Compound, System, Theory, Remark, Result
Ru diffusion along the coincidence interface between Rh (111) and the (0001) face of β-Si₃N₄, "surface cell ratio 25:3, misorientation 30°, ε1 = 2% and ε2 = 2% in Si₃N₄", RPBE, the same calculation in r2SCAN missed its lab check; an idealized interface, activation energy including any defect formation (along [-101]) 2.89 eV; activation energy including any defect formation (along [1-21]) 2.89 eV
Si self-diffusion along the Σ3 (111)[1-10] symmetric tilt grain boundary in diamond-cubic Si, q = 0 e, DFT-HSE06, "not checked against measurements; a filled level lies in the conduction band, so the defect's own charge may not be the cell's", activation energy including any defect formation (along [1-10]) 4.26 eV; activation energy including any defect formation (along [11-2]) 4.26 eV
zirconium diffusion in the Ru lattice, -, RPBE, the same calculation in r2SCAN missed its lab check, activation energy including any defect formation 4.43 eV
sulfur diffusion along the CSL heterointerface of Cu(111) and Ru(0001), "CSL-type match of 13:12 surface cells, in-plane rotation 16.1°, Ru strain -2.7% and -2.7%", DFT-PBEsol, the same calculation in r2SCAN missed its lab check; an idealized interface, "activation energy including any defect formation (along [-101]) 1.45 eV; activation energy including any defect formation (along [1-21]) 1.45 eV; activation energy in the easiest direction minus the bulk's -0.17 eV; activation energy in the easiest direction minus the bulk's, plus the segregation energy -0.74 eV"
Cu GB diffusion in fcc Rh (along the Σ7 (321)[1̄11] symmetric tilt GB), -, DFT-r2SCAN, this method missed its lab check, activation energy including any defect formation (along [-111]) 1.90 eV; activation energy including any defect formation (along [1-45]) 1.92 eV
P interface diffusion at the Ru(0001) ∥ TiN(111) CSL interface (Ti termination), "surface cell ratio 16:13, misorientation 13.9°, ε1 = 0.3% and ε2 = 0.3% in TiN", DFT-PBEsol, the same calculation in r2SCAN missed its lab check; an idealized interface, "activation energy including any defect formation (along [2-1-10]) 3.85 eV; activation energy including any defect formation (along [01-10]) 3.85 eV; activation energy in the easiest direction minus the bulk's -0.11 eV; activation energy in the easiest direction minus the bulk's, plus the segregation energy -1.45 eV"
B diffusion along the coincidence interface of Rh(111) with Al-terminated α-Al2O3(0001), "matched at 3:1 surface cells, rotated by 30°, Al2O3 strained by -2.2% and -2.2%", DFT-PBEsol, the same calculation in r2SCAN missed its lab check; an idealized interface; the cell's two interfaces act on each other across the thin layer, activation energy including any defect formation (along [-101]) 1.48 eV; activation energy including any defect formation (along [1-21]) 1.48 eV
oxygen diffusion in the Mo lattice, -, DFT-r2SCAN, "this method missed its lab check; the path in the bulk is nearly flat, and its top is unsure", activation energy including any defect formation 0.02 eV
H diffusion along the coincidence interface of Cu(111) with Ti(0001), "matched at 4:3 surface cells, rotated by 30°, Ti strained by -0.6% and -0.6%", DFT-r2SCAN, this method missed its lab check; an idealized interface; the defect probably lies lower away from the interface, "activation energy including any defect formation (along [-101]) 0.38 eV; activation energy including any defect formation (along [1-21]) 0.38 eV; activation energy in the easiest direction minus the bulk's 0.02 eV; activation energy in the easiest direction minus the bulk's, plus the segregation energy -0.70 eV"
Ru diffusion along the Σ11 (113)[1-10] symmetric tilt grain boundary in fcc Cu, -, DFT-r2SCAN, this method missed its lab check, "activation energy including any defect formation (along [1-10]) 1.59 eV; activation energy including any defect formation (along [33-2]) 2.05 eV; activation energy in the easiest direction minus the bulk's -0.81 eV; activation energy in the easiest direction minus the bulk's, plus the segregation energy -0.81 eV"
C diffusion along the coincidence interface of Cu(001) with TiN(001), "surface cell ratio 13:9, misorientation 33.7°, ε1 = 1.5% and ε2 = 1.5% in TiN", DFT-PBEsol, the same calculation in r2SCAN missed its lab check; an idealized interface, "activation energy including any defect formation (along [110]) 1.19 eV; activation energy including any defect formation (along [-110]) 1.19 eV; activation energy in the easiest direction minus the bulk's 0.00 eV; activation energy in the easiest direction minus the bulk's, plus the segregation energy -1.27 eV"
Ti migration along the Σ9 (221)[11̄0] symmetrical tilt grain boundary in fcc Al, -, RPBE, the same calculation in r2SCAN missed its lab check, "activation energy including any defect formation (along [1-10]) 1.18 eV; activation energy including any defect formation (along [11-4]) 1.37 eV; activation energy in the easiest direction minus the bulk's -0.88 eV; activation energy in the easiest direction minus the bulk's, plus the segregation energy -0.80 eV"
H diffusion along the coincidence interface of Cu(111) with Al-terminated α-Al2O3(0001), "matched at 13:4 surface cells, rotated by 13.9°, Al2O3 strained by -4.2% and -4.2%", RPBE, the same calculation in r2SCAN missed its lab check; an idealized interface; the cell's two interfaces act on each other across the thin layer, "activation energy including any defect formation (along [-101]) 0.58 eV; activation energy including any defect formation (along [1-21]) 0.58 eV; activation energy in the easiest direction minus the bulk's 0.26 eV; activation energy in the easiest direction minus the bulk's, plus the segregation energy -0.42 eV"
Al diffusion along the coincidence interface of Ir(111) with Si-terminated 3C-SiC(111), "matched at 4:3 surface cells, rotated by 30°, SiC strained by 1.9% and 1.9%", DFT-PBEsol, the same calculation in r2SCAN missed its lab check; an idealized interface, "activation energy including any defect formation (along [-101]) 4.34 eV; activation energy including any defect formation (along [1-21]) 4.34 eV; activation energy in the easiest direction minus the bulk's -0.10 eV; activation energy in the easiest direction minus the bulk's, plus the segregation energy -0.39 eV"
C diffusion along the coincidence interface of Mo(110) with two sheets of graphene, "lattice-matched at 16:22 surface cells with a 6.2° twist, mismatch strain of -0.1% and -2.6% taken up by graphene", r2SCAN+rVV10, the same calculation in r2SCAN missed its lab check; an idealized interface; some host atoms leave their sites in the lowest form, "activation energy including any defect formation (along [-111]) 1.89 eV; activation energy including any defect formation (along [1-12]) 1.89 eV; activation energy in the easiest direction minus the bulk's 0.56 eV; activation energy in the easiest direction minus the bulk's, plus the segregation energy -1.27 eV"
interface diffusion of Mg along the Rh(111)‖3C-SiC(111) coincidence interface (Si-terminated 3C-SiC), "surface cell ratio 4:3, misorientation 30°, ε1 = 0.7% and ε2 = 0.7% in SiC", DFT-r2SCAN, this method missed its lab check; an idealized interface, "activation energy including any defect formation (along [-101]) 3.25 eV; activation energy including any defect formation (along [1-21]) 3.25 eV; activation energy in the easiest direction minus the bulk's -0.34 eV; activation energy in the easiest direction minus the bulk's, plus the segregation energy -0.67 eV"
Au diffusion along the coincidence-site-lattice interface between Cu(111) and N-terminated WC-structured TaN(0001), "surface cell ratio 4:3, misorientation 30°, ε1 = -0.6% and ε2 = -0.6% in TaN", DFT-PBEsol, the same calculation in r2SCAN missed its lab check; an idealized interface, "activation energy including any defect formation (along [-101]) 1.86 eV; activation energy including any defect formation (along [1-21]) 1.86 eV; activation energy in the easiest direction minus the bulk's -0.07 eV; activation energy in the easiest direction minus the bulk's, plus the segregation energy -0.11 eV"
Co diffusion along the coincidence interface of Rh(111) with Ti-terminated TiN(111), "matched at 16:13 surface cells, rotated by 13.9°, TiN strained by -0.4% and -0.4%", DFT-r2SCAN, this method missed its lab check; an idealized interface, "activation energy including any defect formation (along [-101]) 3.13 eV; activation energy including any defect formation (along [1-21]) 3.13 eV; activation energy in the easiest direction minus the bulk's -0.31 eV; activation energy in the easiest direction minus the bulk's, plus the segregation energy -0.33 eV"
W migration along the Σ5 (210)[001] symmetric tilt grain boundary in fcc Ir, -, DFT-PBEsol, the same calculation in r2SCAN missed its lab check, "activation energy including any defect formation (along [001]) 3.12 eV; activation energy including any defect formation (along [1-20]) 3.45 eV; activation energy in the easiest direction minus the bulk's -2.04 eV; activation energy in the easiest direction minus the bulk's, plus the segregation energy -2.15 eV"
N diffusion along the coincidence interface of Ir(111) with N-terminated wurtzite AlN(000-1), "surface cell ratio 4:3, misorientation 30°, ε1 = 1% and ε2 = 1% in AlN", DFT-PBEsol, the same calculation in r2SCAN missed its lab check; an idealized interface, "activation energy including any defect formation (along [-101]) 0.79 eV; activation energy including any defect formation (along [1-21]) 0.79 eV; activation energy in the easiest direction minus the bulk's -1.31 eV; activation energy in the easiest direction minus the bulk's, plus the segregation energy -3.21 eV"
Zn diffusion along the coincidence interface of Mo(110) with β-Si3N4(0001), "matched at 15:2 surface cells, rotated by 19.5°, Si3N4 strained by 3.6% and 1.5%", DFT-r2SCAN, this method missed its lab check; an idealized interface, "activation energy including any defect formation (along [-111]) 3.64 eV; activation energy including any defect formation (along [1-12]) 3.64 eV; activation energy in the easiest direction minus the bulk's -0.72 eV; activation energy in the easiest direction minus the bulk's, plus the segregation energy -1.49 eV"
C diffusion along the coincidence interface of Rh(111) with N-terminated wurtzite AlN(000-1), "surface cell ratio 4:3, misorientation 30°, ε1 = -0.1% and ε2 = -0.1% in AlN", DFT-r2SCAN, this method missed its lab check; an idealized interface, "activation energy including any defect formation (along [-101]) 1.30 eV; activation energy including any defect formation (along [1-21]) 1.30 eV; activation energy in the easiest direction minus the bulk's -0.31 eV; activation energy in the easiest direction minus the bulk's, plus the segregation energy -0.74 eV"
Cl diffusion along the Σ11 [11̄0] symmetric tilt boundary with a (113) boundary plane in fcc Ag, -, DFT-PBEsol, the same calculation in r2SCAN missed its lab check, "activation energy including any defect formation (along [1-10]) 1.05 eV; activation energy including any defect formation (along [33-2]) 1.44 eV; activation energy in the easiest direction minus the bulk's -0.36 eV; activation energy in the easiest direction minus the bulk's, plus the segregation energy -0.59 eV"
interphase-boundary diffusion of S along coincidence-matched Ir(111)/O-terminated α-quartz SiO₂(0001), "surface cell ratio 13:4, misorientation 13.9°, ε1 = -0.4% and ε2 = -0.4% in SiO₂", DFT-r2SCAN, this method missed its lab check; an idealized interface, "activation energy including any defect formation (along [-101]) 1.60 eV; activation energy including any defect formation (along [1-21]) 1.60 eV; activation energy in the easiest direction minus the bulk's -1.11 eV; activation energy in the easiest direction minus the bulk's, plus the segregation energy -4.15 eV"